When hexagonal Gd2CBr(10-10) surface (space group P63/mmc, hexagonal) (Br (out of Gd2Br) termination above 2 Gd (out of Gd2Br) and 2 C) is calculated with DFT (r2SCAN), the E_vac − EF is 2.44 eV.
When the (101) surface of Ba2BiSb2 (space group Immm) (ending in Bi over Ba) is calculated with r²SCAN+rVV10, the E_vac − EF is 3.20 eV.
When monoclinic Fe-Ni compound Fe5Ni7(312) surface (space group C2/m, monoclinic) (Fe5Ni7 termination above Fe5Ni7) is calculated with DFT (r2SCAN), the E_vac − EF is 4.96 eV.
When a (001)-oriented surface of tetragonal UIrSi3 (uranium iridium silicide) (space group I4mm, tetragonal) (U termination above Si) is calculated with DFT (r2SCAN), the E_vac − EF is 3.38 eV.
When the (0001) surface of Mo2TeSe2S (space group P3m1) (ending in Se over Mo, Se and Te) is calculated with r²SCAN+rVV10, the E_vac − EF is 4.72 eV.
We ran DFT (r2SCAN) on the (10-11) surface of YbNi5 (space group P6/mmm) (ending in half a plane of Ni over Ni and Ni) and found that its E_vac − EF is 4.26 eV.
When cubic Ni-Mn-Ga compound Ni2MnGa(100) surface (space group Fm-3m, cubic) (MnGa termination above 2 Ni) is calculated with DFT (r2SCAN), the E_vac − EF is 4.10 eV.
When a (103)-oriented surface of orthorhombic ZrNb2C3 (zirconium niobium carbide) (space group Immm, orthorhombic) (ZrNb2C3 termination above ZrNb2C3) is calculated with DFT (r2SCAN), the E_vac − EF is 3.40 eV.
We ran DFT (r2SCAN) on a (10-10)-oriented surface of hexagonal ScS (scandium sulfide) (space group P63/mmc, hexagonal) (S (out of Sc2S) termination above 2 Sc (out of Sc2S) and 2 S) and found that its E_vac − EF is 3.11 eV.
When cubic Er-Cu-Au compound ErCu4Au(110) surface (space group F-43m, cubic) (2 Cu termination above ErCu2Au) is calculated with DFT (r2SCAN), the E_vac − EF is 4.30 eV.
When tetragonal Ni-Pt compound NiPt5(100) surface (space group P4/mmm, tetragonal) (3 Pt termination above NiPt2) is calculated with DFT (r2SCAN), the E_vac − EF is 5.14 eV.
When a (100)-oriented surface of beta-tungsten oxide (W10O29) (O termination above WO, O, O and O) is calculated with DFT (r2SCAN), the E_vac − EF is 5.96 eV.
We ran DFT (r2SCAN) on a (101)-oriented surface of tetragonal CeAg2Ge2 (cerium silver germanide) (space group I4/mmm, tetragonal) (a half layer of Ce termination above Ag) and found that its E_vac − EF is 2.64 eV.
We ran DFT (r2SCAN) on L21 InAu2U(100) surface (UIn termination above 2 Au) and found that its E_vac − EF is 3.39 eV.
When a (100)-oriented surface of orthorhombic NbNiB2 (niobium nickel boride) (space group Pnma, orthorhombic) (a half layer of Ni termination above Nb) is calculated with DFT (r2SCAN), the E_vac − EF is 4.29 eV.
We ran DFT (r2SCAN) on orthorhombic Ba-Ag-Ga compound Ba4Ag3Ga(100) surface (space group Pmm2, orthorhombic) (Ba2Ag2 termination above Ba2AgGa) and found that its E_vac − EF is 2.60 eV.
When monoclinic ordered Ta0.5Nb2.5C2(001) surface (space group C2/m, monoclinic) (Nb termination above Nb and C) is calculated with DFT (r2SCAN), the E_vac − EF is 3.62 eV.
When epsilon-Ni3N(0001) surface (3 Ni termination above N) is calculated with DFT (r2SCAN), the E_vac − EF is 5.21 eV.
We ran DFT (r2SCAN) on the (100) surface of FeCuSb (space group P4/nmm) (ending in FeCuSb over FeCuSb) and found that its E_vac − EF is 4.45 eV.
When a (0001)-oriented surface of rhombohedral NaSnS2 (sodium tin sulfide) (space group R-3m, rhombohedral) (a half layer of Na termination above S) is calculated with DFT (r2SCAN), the E_vac − EF is 1.38 eV.
We ran DFT (r2SCAN) on a (100)-oriented surface of cubic HfB12 (hafnium boride) (space group Fm-3m, cubic) (HfB4 termination above 4 B) and found that its E_vac − EF is 3.95 eV.
We ran DFT (r2SCAN) on tetragonal Ir5Mg2GeB2(110) surface (space group P4/mbm, tetragonal) (a half layer of Ge termination above MgIr2) and found that its E_vac − EF is 4.56 eV.
When a (110)-oriented surface of cubic Co7NiSi16 (cobalt nickel silicide) (space group Fm-3m, cubic) (Co3NiSi8 termination above Co4Si8) is calculated with DFT (r2SCAN), the E_vac − EF is 5.07 eV.
When the (001) surface of SrSn (space group Cmcm) (ending in SrSn over SrSn) is calculated with DFT (r2SCAN), the E_vac − EF is 3.37 eV.
We ran DFT (r2SCAN) on a (10-11)-oriented surface of rhombohedral Ba4Mn3ScO12 (barium manganese scandium oxide) (space group R-3m, rhombohedral) (Ba termination above O) and found that its E_vac − EF is 4.15 eV.
We ran DFT (r2SCAN) on tetragonal Ta-Pd compound Ta3Pd2(101) surface (space group I4/mmm, tetragonal) (a half layer of Ta termination above Pd, Ta and Ta) and found that its E_vac − EF is 4.01 eV.
We ran DFT (r2SCAN) on a (210)-oriented surface of cubic Zr3TaC4 (zirconium tantalum carbide) (space group Pm-3m, cubic) (Zr2C2 termination above ZrTaC2) and found that its E_vac − EF is 3.17 eV.
We ran DFT (r2SCAN) on a (001)-oriented surface of tetragonal YRu2Ge2 (yttrium ruthenium germanide) (space group I4/mmm, tetragonal) (a half layer of Y termination above Ge) and found that its E_vac − EF is 2.61 eV.
When NiAs-type PdSb(0001) surface (Pd termination above Sb) is calculated with DFT (r2SCAN), the E_vac − EF is 4.56 eV.
We ran DFT (r2SCAN) on a (130)-oriented surface of orthorhombic Ti2NbP (titanium niobium phosphide) (space group Cmcm, orthorhombic) (P termination above Nb) and found that its E_vac − EF is 4.18 eV.
We ran DFT (r2SCAN) on the (210) surface of rock-salt HgSe (space group Fm-3m) (ending in HgSe over HgSe) and found that its E_vac − EF is 5.07 eV.
We ran DFT (r2SCAN) on the (10-10) surface of Ba10Al3Ge7 (space group P63/mcm) (ending in 2 Ge over 2 Ba) and found that its E_vac − EF is 2.99 eV.